Task: estimate the WC result for NbVAl2 [I4/mmm].
Answer: theoretical band gap 0.00 eV

Q: What does HSE give for BaY3Pd [Pm-3m] (remark: doubtful: it includes the strain energy of another functional's geometry)?
A: The formation energy from the elements is -0.28 eV/atom.

Task: estimate the GFN1-xTB (tight binding) result for Al3P2As [P3m1].
Answer: K0 69 GPa

Q: What does HSE give for BaLaS2F [P4/nmm] (+1% biaxial strain in the (100) plane) (remark: without LO-TO splitting)?
A: The highest Γ-point phonon frequency is 371 cm-1.

Task: estimate the PET-OMAD-S (machine-learned potential) result for CdBr3 [C2].
Answer: frequency of the lowest Γ-point optical mode (negative values denote imaginary frequencies) 19.03 cm-1

Q: What does PET-OMat-S (machine-learned potential) give for Hf2N2Se [P6_3/mmc]?
A: The K0 is 163 GPa.

Task: estimate the PET-OMat-S (machine-learned potential) result for LaScAsTe [R3m].
Answer: volume per atom 27.3 Å^3/atom

Task: estimate the r2SCAN+D3(BJ) result for Hf2TiSe3S3 [P1].
Answer: frequency of the lowest Γ-point optical mode (negative values denote imaginary frequencies) 57.96 cm-1

Task: estimate the r²SCAN result for IrPdCuGa [F-43m] (10 GPa).
Answer: average DOS within approximately ±0.2 eV of the Fermi level 0.321 states/eV per atom and mean Fermi velocity ⟨vF⟩ 6.105 10⁵ m/s

Q: What does HSE give for Ge4SSe2Te [Cmmm]?
A: The volume per atom is 22.5 Å^3/atom.

Task: estimate the r²SCAN result for BaAg2VS4 [I222].
Answer: lattice parameter a 6.602 Å, lattice constant b 7.078 Å, lattice constant c 8.085 Å, ρ_calc 4.679 g cm⁻³ and mean distance to the closest neighbouring atom 2.420 Å

Q: What does r²SCAN give for Ta2WSiC4 [P3m1] (+1.6% biaxial strain parallel to (0001), zero out-of-plane strain)?
A: The average DOS within approximately ±0.2 eV of the Fermi level is 0.483 states/eV per atom, the E_strain is 9.673 meV atom⁻¹ and the average in-plane stress (σxx + σyy)/2 (tensile > 0) is 7.160 GPa.

Task: estimate the PET-OMat-S (machine-learned potential) result for CdHg2ZnTe4 [P-4m2].
Answer: volume per atom 34.8 Å^3/atom

Task: estimate the HSE result for Ba2Zn4AlGaIn2 [Amm2].
Answer: average DOS within approximately ±0.2 eV of the Fermi level 0.352 states/eV per atom

Task: estimate the GGA-PBEsol result for W3Cu [Immm].
Answer: ρ(300 K) 27.1 uOhm cm

Q: What does PBE0+SOC give for Ba2SrIn3Sn3H3 [R3]?
A: The volume per atom is 26.0 Å^3/atom.